Calculated properties

a photodiode's simulation (drift-diffusion, with HSE06's gap and carriers and r2SCAN+rVV10's spectrum) gives RuAs₄ [C2/c, monoclinic] (wavelength: 980, thickness: 1000, diameter: 20, bias: 1, gap: HSE06, bands: hse06) (remark: for evenly absorbed light, since the calculation absorbs none) a photodiode f_3dB of 21.43 GHz and a saturation current density J_sat of 2932.5 A/cm².